Calculated properties

Crystal	Case	Method	Remark	Result
B at a subsurface interstitial site of Al-terminated RuAl(100)	1.4 B atoms/nm², most stable site up to 2.15 Å deep	rev-vdW-DF2	metastable, as a structure with a displaced host atom lies lower	max. host atom displacement 0.96 angstrom; host-lattice strain energy 1.66 eV
Ge-terminated Si(001)-(2×1), clean apart from the reaction site, with Ge as the top atomic layer	reaction BH* → B* + H* (decomposition of an adsorbed fragment; the group's H moves to a surface Ge atom that is two bonds from its site) bridging the two atoms of one dimer (Ge and Ge), 2.36 nm² cell	rev-vdW-DF2//r2SCAN+rVV10	r2SCAN+rVV10 missed its lab check on barriers; other bonds change too	reverse reaction barrier 1.49 eV
amorphous gallium zinc oxide with an atomic Ga:Zn ratio of 1:1	O atom (bonded to 4 Zn; 3.13 Å from the defect) at an O vacancy (charge +2; the missing O was bonded to 2 Ga and 2 Zn; nearest metals Ga at 2.5 Å, Zn at 2.6 Å, Zn at 3.0 Å, Ga at 3.1 Å and Zn at 3.1 Å)	LAK on r2SCAN geometries	such values missed their lab check; a learned potential made the glass	electric quadrupole coupling constant C_Q of the O-17 nucleus 1.90 MHz
the reaction CH3NCH2CHN(CH3)CH3* → CH3NCH2CHN(CH2)CH3* + H* on Ni/Si-terminated NiSi(111)	-	optB88-vdW//rev-vdW-DF2	the same calculation in rev-vdW-DF2 missed its lab check	Ea from the adsorbed reactant 1.14 eV
the aqueous equilibrium [HfF3(H2O)5]⁺ + F⁻ ⇌ [HfF4(H2O)2] + 3 H2O	-	r2SCAN-D4/SMD//B3LYP-D4 with 12 explicit outer waters	the same calculation in ωB97M-V/SMD missed its lab check; the method's mean absolute error on like measurements is 1.9 log units	binding constant expressed as log10 K at 25 °C 3.4
surface-hydroxylated anatase TiO2(001) (4.7 OH_t/nm²)	Ti atom (in C4H13N2OTi; bonded to 2 N and O, and to 2 O of the surface) of the adsorbed product of the step O-Ti(NMe2)3* + H2O → O-Ti(NMe2)2(OH)* + HNMe2 (earlier: Ti(NMe2)4 binds at O-H and loses NMe2 as HNMe2), coverage 0.78 per nm²	r2SCAN+rVV10	the real surface's full reconstruction is left out; the product may have lower forms	shortest Ti–N bond 1.88 angstrom; maximum bond distance r_max(Ti–N) 1.90 angstrom; titanium–oxygen bond length 1.92 angstrom; smallest r(Ti–O) to a substrate atom 1.89 angstrom; longest Ti–O(surf) bond length 2.26 angstrom; height z (z = 0 at the top heavy atom of the adsorbate-free surface) 1.5 angstrom
aqueous half-reaction [FeF4(H2O)2]⁻ + e⁻ ⇌ [FeF4(H2O)2]²⁻	-	PBE0-D3(BJ)/SMD//B3LYP-D4 with 12 explicit outer waters	the method's mean absolute error on like measurements is 0.19 V; a structure keeps a stray imaginary mode	standard redox potential (vs. SHE) 0.04 V
amorphous SiO2 with a methylated surface, used as a model of SiOCH, having 2.8 Si-CH3 and 1.4 OH per square nanometer	bis(2,4-dimethylpentadienyl)ruthenium adsorbed, 1.45 nm² cell	HSE06-D3(BJ)//r2SCAN+rVV10	not checked against measurements; one patch of a glass that a learned potential made; the slab may have a lower form	adsorption energy for molecular (undissociated) adsorption, negative if favourable -1.01 eV
pristine Mo(110)	surface Mo atom (bonded to H and 10 Mo; level with the adsorbate-free surface's top heavy atom; one of 2 alike) beside reacted MeSH (split into CH3S (on Mo) and H (on Mo)), coverage 0.89 per nm²	r2SCAN ΔSCF on r2SCAN+rVV10 geometries	its lab check passed, but had no case like this; other products may be lower	Mo 3d5/2 BE (vs. EF, one-point calibration to experiment) 227.75 eV; Mo 3d5/2 chemical shift referenced to the substrate's own Mo 3d5/2 line -0.15 eV; Mo 3d5/2 XPS shift due to initial-state effects, measured from the substrate's own peak -0.01 eV; final-state relaxation term in BE(Mo 3d5/2) − BE(substrate Mo 3d5/2) -0.14 eV
bare Cu(111) surface	one impact of a neutral 25 eV F atom, incident along the normal, aimed at a point 0.1 Å from the highest Cu atom, on a line that passes 0.10 Å from Cu at the top and 1.36 Å from Cu 2.1 Å below the top, slab at 0 K, depths below the host's highest atom, negative above it	r2SCAN molecular dynamics	the pseudopotentials make the closest collision's repulsion too low; one trajectory, not a mean	nearest-neighbor distance dNN of the projectile at 0.5 fs 2.81 angstrom; nearest-neighbor distance dNN of the projectile at 4.3 fs 2.18 angstrom; nearest-neighbor distance dNN of the projectile at 8 fs 1.55 angstrom; nearest-neighbor distance dNN of the projectile at 12.5 fs 1.08 angstrom; nearest-neighbor distance dNN of the projectile at 15 fs 1.32 angstrom; nearest-neighbor distance dNN of the projectile at 21.7 fs 2.45 angstrom
(-131) twin boundary of monoclinic HfO2	-	DFT (PBEsol)	not checked against measurements	W_sep (work of separation) 2.48 J m-2
gaseous PCl2(OSiMe3)⁺	doublet, cation of: dichloro(trimethylsiloxy)phosphine	ωB97X-D3(BJ)	-	P partial atomic charge (Hirshfeld) 0.50 e; Hirshfeld q_min(Cl) 0.12 e; highest Hirshfeld charge on any Cl atom 0.13 e; Hirshfeld charge on the trimethylsiloxo ligand 0.25 e; Hirshfeld spin density on P 0.55; Hirshfeld ρs per Cl atom 0.15
Si(100) 2×1 with both atoms of every dimer bearing one H	etch step (*Ge)(*Si)(*SiH)SiF + HF(g) → (*Ge)(*SiH)SiF2 + *SiH (HF breaking the Si-Si back bond; Ge in place of one of the site's Si neighbours), 1.18 nm² cell	transition-state theory on rev-vdW-DF2//r2SCAN+rVV10	r2SCAN+rVV10 missed its lab check on barriers	log10 of the rate per vacant site in s⁻¹ for barrier crossing from the gas phase, 1 Torr and 25 °C -15.8; log10 of the rate per vacant site in s⁻¹ for barrier crossing from the gas phase, 1 Torr and 250 °C -7.7; log10 of the rate per vacant site in s⁻¹ for barrier crossing from the gas phase, 1 Torr and 600 °C -3.3; log10 of the surface reaction rate constant in s⁻¹ at 25 °C, from the adsorbed state -11.4; log10 of the surface reaction rate constant in s⁻¹ at 250 °C, from the adsorbed state -1.2; log10 of the surface reaction rate constant in s⁻¹ at 600 °C, from the adsorbed state 4.2
amorphous InGaZnO4 with a surface OH density of 6.9 nm⁻²	Cl atom (in Cl2HSi; bonded to Si; accepting an H bond from O; one of 2 alike) of reacted SiHCl3 (split into Cl2HSi (on O) and Cl (on Ga)), coverage 0.86 per nm²	r2SCAN+rVV10	one small patch, and a learned potential made the glass; the surface is metastable, as it has a lower form; other products may be lower	chlorine–silicon bond length 2.08 angstrom; H···A contact length of the accepted hydrogen bond (D = O) 2.29 angstrom; height z (z = 0 at the top heavy atom of the adsorbate-free surface) 0.9 angstrom
(32-52) twin in hcp Ru	-	RPBE	the same calculation in r2SCAN missed its lab check	grain boundary formation energy 1.861 J m-2
c-In2O3	Fe-on-In substitution (Fe_In), charge 0, spin 5/2, on the In site with 6 O at a mean 2.19 Å, about C2 symmetry, nucleus: In with 6 O at 2.12 to 2.24 Å, 3.35 Å from the atom with the most spin, mean of 2 alike	PBEsol on HSE06 geometries	the isotropic part lacks core polarization	¹¹⁵In isotropic hyperfine constant 2.29 MHz; anisotropic ¹¹⁵In hyperfine interaction constant b (A∥ = a + 2b) 0.48 MHz
amorphous indium gallium oxide with an atomic In:Ga ratio of 1:1	O atom (bonded to 2 In and 1 Ga; 2.92 Å from the defect) at an O vacancy holding one H (charge -1; as H on metal; the missing O was bonded to 4 In; nearest metals In at 2.1 Å, In at 2.3 Å, In at 2.3 Å, In at 2.6 Å and Ga at 3.1 Å)	r2SCAN meta-GGA	not checked against measurements; a learned potential made the glass; it may ionize in a larger cell; metals trap two of the electrons, and in HSE06 such forms are almost never as stable as charge +1; without the cell's charged background, about 0.2 eV higher per unit of positive charge; with the core hole its sign may differ	initial-state O 1s core-level binding energy shift relative to the O average in the defect-free film -0.20 eV; initial-state O 1s core-level binding energy shift relative to the same atom in the defect-free structure 0.10 eV
(0001)-oriented β-Si3N4 with surface concentrations of 6.0 × 10¹⁴ NH2/cm² and 6.0 × 10¹⁴ NH/cm²	C atom (bonded to 3 H and C; one of 8 alike) of intact adsorbed Hf(OiPr)4, coverage 0.67 per nm²	r2SCAN ΔSCF on r2SCAN+rVV10 geometries	not checked against measurements	core-level C 1s binding-energy shift (relative to C bonded to 3 H and C in gaseous Hf(OiPr)4) -0.97 eV; initial-state part of the C 1s shift (relative to C bonded to 3 H and C in gaseous Hf(OiPr)4) -0.30 eV; final-state (screening) part of the C 1s shift (relative to C bonded to 3 H and C in gaseous Hf(OiPr)4) -0.67 eV
gaseous Ta(NtBu)H	name: (tert-butylimido)hydridotantalum	ωB97X-D3(BJ)	a ground state's spin is unsure; lacks the spin-orbit correction	ZPVE 3.602 eV
amorphous Si40C44H60 (SiC:H, [H] = 42 at.%)	reaction Si-C + HF → Si-F + H-C of one molecule with one Si-C bond, at one 1.9 Å bond picked for a low transition state, with the attacked Si bonded to 4 C, and the leaving C to 4 Si at angles of 84°, 104° and 136° to the bond	transition-state theory on r2SCAN+rVV10	not checked against measurements; the glass is a bond-switching model; may be several orders of magnitude too high; no tunnelling or back reaction	log10 of the reaction rate constant k in s⁻¹ at 25 °C, starting from the molecular precursor state beside the bond -4.8; log10 of the reaction rate per bond in s⁻¹ at 25 °C, in equilibrium with the gas at 1 bar -4.8
FE BaTiO3 (tetragonal, P4mm, (001) orientation) contacted on both sides by VN(001) electrodes shorted together	17 cation planes thick, ending in TiO2, rock-salt VN strained to fit the film, abrupt single-domain model	r2SCAN+rVV10	not checked against measurements	principal strain ε_min of the electrode constrained to the film lattice (negative if compressive) -3.2 %; higher principal epitaxial strain of the electrode on the film (tensile positive) -3.2 %
the fcc Ir(111) / about 10 Å of melt-quenched Ti2ON / fcc Ir(111) junction	the lowest in energy of 3 small samples, listed from the bottom up, close-packed rows parallel, the two leads aligned	r2SCAN meta-GGA	a learned potential made the glass	average QTAIM (Bader) charge of the interlayer Ti atoms 1.75 e; average QTAIM (Bader) charge of the interlayer N atoms -1.63 e; average QTAIM (Bader) charge of the interlayer O atoms -1.31 e
polar orthorhombic (Pca21) Hf0.5Zr0.5O2 with La on 12.5% of the cation sites and Nb on 12.5% of the cation sites	stress-free, one quasi-random Hf12Zr12La4Nb4O64 cell, uniform polarization reversal with the polar and spacer layers swapping roles	r2SCAN+rVV10	this method missed its lab check; real films switch at far lower fields	theoretical intrinsic coercivity from the steepest slope of the polarization-reversal path, forward 4.1 MV/cm; ideal coercive field from the steepest point of the switching energy profile, backward 7.3 MV/cm
an isolated pair of neutral Co and Tc atoms	lowest electronic state found, relative to the separate atoms	scalar-relativistic CCSD(T)	not checked against measurements; less sure, as one determinant describes the pair poorly	pair potential V(r) at r = 0.9 Å 174.0 eV; pair potential V(r) at r = 1.2 Å 35.42 eV; pair potential V(r) at r = 1.5 Å 5.922 eV; pair potential V(r) at r = 1.8 Å -0.175 eV; pair potential V(r) at r = 2 Å -1.152 eV
wurtzite AlN with 16.7% Gd on the cation sublattice	(0001) film at +1% biaxial strain, one quasi-random Al40Gd8N48 cell	r2SCAN+rVV10	not checked against measurements	ε⊥(0) relative to c at fixed strain 9.55; static k value along c at fixed strain 11.68
Li_W in a-W2N	mean over sites	PBEsol on r2SCAN geometries	not checked against measurements; a learned potential made the glass; sites were chosen for an easy hop of the host's atom	Em into a neighbouring V_W 0.36 eV
amorphous indium zinc oxide with an atomic In:Zn ratio of 2:1	48 In atoms, defect-free, quenched sample 2	r2SCAN with semicore states	such values missed their lab check, which had only other elements; a learned potential made the glass	mean absolute ¹¹⁵In quadrupolar coupling constant C_Q over all sites 206 MHz; mean indium-115 quadrupolar coupling magnitude C_Q for the 20 atoms with 5 oxygen nearest neighbours 205 MHz; mean indium-115 quadrupolar coupling magnitude C_Q for the 27 atoms with 6 oxygen nearest neighbours 206 MHz
polar o-phase (Pca21) ZrO2(001) capacitor with VO2-terminated SrVO3(001) top and bottom electrodes shorted together	8 cation planes thick, cubic perovskite SrVO3 strained to fit the film, abrupt single-domain model, polarization counted from cubic fluorite	LDA on r2SCAN+rVV10 geometries	not checked against measurements; the electrode is strained by up to 6.3%; an electrode reconstructed; sensitive to spin	E⊥ in the film (normal to the film plane, negative if opposing P) 6.1 MV/cm
reaction 5 Al(C2H5)3(g) + TaI5(g) → Ta(s) + 5 Al(C2H5)2I(g) + 5/2 C2H4(g) + 5/2 C2H6(g)	-	r2SCAN+rVV10//rev-vdW-DF2	this method missed its lab check, putting depositions too far uphill	E_elec(products) − E_elec(reactants) -1.81 eV; ΔrG at 200 °C, pi = 1 bar for every gas -4.60 eV; ΔrG at 300 °C, pi = 1 bar for every gas -5.16 eV; ΔrG at 400 °C, pi = 1 bar for every gas -5.70 eV
sinoite (Si2N2O)	F–N complex (F_O–N_O), charge 0, Cs symmetry, local vibrational mode: the highest of 2, an asymmetric Si-N-Si stretch	HSE06 at r2SCAN's lattice	its lab check passed, but had no case like this	ω_harm 1344 cm⁻¹
reactant complex of the gas-phase reaction Mo(CO)5 + cyclo[NHSiH2NHSiH2] → MoH(cyclo[NSiH2NHSiH2])(CO)5	singlet; second reactant: a molecular model of a silazane ring of two Si; surface modeled: silicon nitride	r2SCAN-D4//ωB97X-D3(BJ)	not checked against measurements; a structure keeps a stray imaginary mode	relative enthalpy at 298 K (vs. separated reactants) -105.5 kJ mol⁻¹
glassy Hf2Si2O5N2	reaction Si-N + HF → Si-F + H-N of one molecule with one Si-N bond, at one 1.7 Å bond picked as typical, with the attacked Si bonded to 2 O and 2 N, and the leaving N to 3 Si at angles of 122° and 123° to the bond, at the transition state	r2SCAN+rVV10	a learned potential made the glass; the attacked bond doesn't fully break; a higher saddle may lie on the way	imaginary frequency (rest of the glass fixed) 192 cm⁻¹; Si–N distance (attacked atom to leaving atom) 1.78 angstrom; Si···F separation of the attacked centre and the guest molecule's F 2.08 angstrom; separation of the migrating hydrogen from the molecule-derived fluorine 1.36 angstrom; r(leaving N···transferred H) 1.15 angstrom